{"compound": "trisilicon tetranitride (Si3N4)", "system": "primary knock-on silicon atom, β-Si3N4 structure, PKA coordinated by 4 N, 182-atom supercell, 0 K, recoil direction ~3° from [0001] and 31° from the direction to a bonded neighbor, impact parameter 0.1 Å with the Si atom 2.9 Å ahead", "method": "r2SCAN molecular dynamics", "farthest excursion of the struck atom (after a recoil of 106 eV) [Å]": 2.75}
{"compound": "cubic gallium monophosphide (GaP)", "space_group": "F-43m, No. 216", "system": "primary knock-on gallium atom, primary knock-on atom with 4 bonds to P, initial velocity along [1 1 0.17], 28° from head-on with a bonded neighbor, aimed 0.5 Å wide of the Ga atom 3.8 Å ahead, 144-atom system at 0 K", "method": "r2SCAN molecular dynamics", "farthest excursion of the struck atom (after a recoil of 6.91 eV) [Å]": 1.77, "farthest excursion of the struck atom (after a recoil of 8.29 eV) [Å]": 1.97, "farthest excursion of the struck atom (after a recoil of 9.95 eV) [Å]": 2.16, "farthest excursion of the struck atom (after a recoil of 11.9 eV) [Å]": 2.32, "farthest excursion of the struck atom (after a recoil of 14.3 eV) [Å]": 2.49, "farthest excursion of the struck atom (after a recoil of 17.2 eV) [Å]": 2.69}
{"compound": "aluminium trifluoride (AlF3)", "system": "primary knock-on aluminum atom, α-AlF3 structure, struck atom bonded to 6 F, 176-atom cell, T = 0 K, recoil along [1 -0.14 -0.86 -0.18] (four-index hexagonal axes), 22° off the nearest bond vector, passing 0.5 Å from the F atom 4.1 Å ahead", "method": "r2SCAN molecular dynamics", "farthest excursion of the struck atom (after a recoil of 11.9 eV) [Å]": 0.98, "farthest excursion of the struck atom (after a recoil of 17.2 eV) [Å]": 1.46, "farthest excursion of the struck atom (after a recoil of 20.6 eV) [Å]": 2.05, "farthest excursion of the struck atom (after a recoil of 24.8 eV) [Å]": 2.35, "farthest excursion of the struck atom (after a recoil of 29.7 eV) [Å]": 2.65, "farthest excursion of the struck atom (after a recoil of 35.7 eV) [Å]": 3.22}
{"compound": "cubic aluminium antimonide (AlSb)", "space_group": "F-43m, No. 216", "system": "primary knock-on aluminum atom, 4-fold coordinated by Sb, 144 atoms in the cell, 0 K, knock-on direction ≈3° from [-1-1-1] and 68° from an outward bond vector, Sb atom 4.6 Å ahead and 2.3 Å off that line", "method": "r2SCAN molecular dynamics", "farthest excursion of the struck atom (after a recoil of 14.3 eV) [Å]": 6.23, "farthest excursion of the struck atom (after a recoil of 17.2 eV) [Å]": 6.33, "farthest excursion of the struck atom (after a recoil of 20.6 eV) [Å]": 6.42, "farthest excursion of the struck atom (after a recoil of 22.6 eV) [Å]": 6.47, "farthest excursion of the struck atom (after a recoil of 24.8 eV) [Å]": 6.51}
{"compound": "WSe2", "system": "recoiling W atom, 2H polytype, bonded to 6 Se, 150-atom cell at 0 K, at r2SCAN+rVV10's lattice, kicked about 3° off [10-10], 65° from pointing at a bonded neighbour, on a line that passes 1.5 Å from the W atom 2.9 Å ahead", "method": "r2SCAN molecular dynamics", "farthest excursion of the struck atom (after a recoil of 27.1 eV) [Å]": 3.06, "farthest excursion of the struck atom (after a recoil of 29.7 eV) [Å]": 3.08}
{"compound": "GaInAs2", "system": "primary knock-on gallium atom, [0.32 -1 -0.62] kick in CuAu-ordered zinc blende, 144-atom cell, T = 0 K, struck atom bonded to 4 As, 23° from the nearest bond, line passing 1.0 Å from the As atom 2.3 Å ahead", "method": "r2SCAN molecular dynamics", "farthest excursion of the struck atom (after a recoil of 6.91 eV) [Å]": 1.58, "farthest excursion of the struck atom (after a recoil of 8.29 eV) [Å]": 1.91, "farthest excursion of the struck atom (after a recoil of 9.95 eV) [Å]": 2.26, "farthest excursion of the struck atom (after a recoil of 11.9 eV) [Å]": 2.60, "farthest excursion of the struck atom (after a recoil of 14.3 eV) [Å]": 2.83, "farthest excursion of the struck atom (after a recoil of 17.2 eV) [Å]": 3.01}